{"formula": "ZnCd5Se2Te4", "sg": "P3m1", "xc": "hybrid DFT (HSE06)", "calculated bandgap energy [eV]": 1.21}
{"formula": "Ca4Co3Ir3Pb2 intermetallic", "sg": "R-3m, No. 166", "case": "1 + 1 superlattice", "xc": "PBEsol+DMFT", "calculated bandgap energy [eV]": 0.00}
{"formula": "tetragonal SiS2", "sg": "I-42d", "xc": "evGW0@r²SCAN", "calculated bandgap energy [eV]": 4.81}
{"formula": "MnMoCo2Ni4", "sg": "P4/mmm", "case": "1 + 1 superlattice", "xc": "BLYP", "calculated bandgap energy [eV]": 0.00}
{"formula": "AgInSeS", "sg": "R3m", "case": "1 + 1 superlattice", "xc": "hybrid DFT (HSE06)", "remark": "doubtful", "calculated bandgap energy [eV]": 0.71}
{"formula": "MoSi2-type Ti2Zn", "sg": "I4/mmm", "xc": "hybrid DFT (HSE06)", "calculated bandgap energy [eV]": 0.00}
{"formula": "Li3AgH4S4", "sg": "P2, No. 3", "xc": "HSEsol", "calculated bandgap energy [eV]": 3.84}
{"formula": "ordered LuTa0.5Nb0.5O4", "sg": "P-1, No. 2", "case": "2 + 2 superlattice", "xc": "DFT (r2SCAN)", "calculated bandgap energy [eV]": 4.12}
{"formula": "Ti2SeS", "sg": "P-3m1", "case": "4 + 4 superlattice", "xc": "hybrid DFT (HSE06)", "calculated bandgap energy [eV]": 0.00}
{"formula": "YSF (yttrium fluorosulfide)", "sg": "C2/m, No. 12", "xc": "DFT (r2SCAN)", "calculated bandgap energy [eV]": 3.31}
{"formula": "Ca4Mg3Cd", "sg": "Im-3m", "xc": "optB88-vdW", "calculated bandgap energy [eV]": 0.00}
{"formula": "Hf3Ru2Ir intermetallic", "sg": "P4/mmm, No. 123", "xc": "v2-sregTM", "calculated bandgap energy [eV]": 0.00}
{"formula": "ordered SrAl0.5In0.5Bi2", "sg": "P4/mmm, No. 123", "case": "1 + 1 superlattice", "xc": "mTASK", "calculated bandgap energy [eV]": 0.00}
{"formula": "CaRu2SiGe", "sg": "I4mm, No. 107", "xc": "hybrid DFT (HSE06)", "calculated bandgap energy [eV]": 0.00}
{"formula": "IrAl2 intermetallic", "sg": "Fm-3m, No. 225", "xc": "HSE12s", "calculated bandgap energy [eV]": 0.00}
{"formula": "AgGa3As2Se2", "sg": "P-4m2, No. 115", "xc": "hybrid DFT (HSE06)", "calculated bandgap energy [eV]": 1.01}
{"formula": "TaMoRhCu5 intermetallic", "sg": "Cm, No. 8", "case": "2 + 2 superlattice", "xc": "hybrid DFT (HSE06)", "calculated bandgap energy [eV]": 0.00}
{"formula": "ordered Ga0.5Al0.25In0.25Se0.5S0.5", "sg": "P3m1, No. 156", "case": "2 + 2 superlattice", "xc": "rev-vdW-DF2", "calculated bandgap energy [eV]": 0.73}
{"formula": "Sc4Au2ZnAl", "sg": "R-3m", "xc": "HISS", "calculated bandgap energy [eV]": 0.00}
{"formula": "ordered Cs0.5Rb0.5Mg0.5Cd0.5Sb", "sg": "Pmm2, No. 25", "case": "1 + 1 superlattice", "xc": "hybrid DFT (HSE06)", "calculated bandgap energy [eV]": 0.78}
{"formula": "Fe3CoAl2In2 intermetallic", "sg": "P4mm, No. 99", "case": "2 + 2 superlattice", "xc": "WC", "calculated bandgap energy [eV]": 0.00}
{"formula": "AgCuCdSnSe2S2", "sg": "P-4, No. 81", "case": "2 + 2 superlattice", "xc": "hybrid DFT (HSE06)", "calculated bandgap energy [eV]": 0.85}
{"formula": "Lu2NiIrAl4 intermetallic", "sg": "C2/m, No. 12", "case": "2 + 2 superlattice", "xc": "DFT (r2SCAN)", "calculated bandgap energy [eV]": 0.00}
{"formula": "TaNb3Co4", "sg": "I4mm", "xc": "hybrid DFT (HSE06)", "calculated bandgap energy [eV]": 0.00}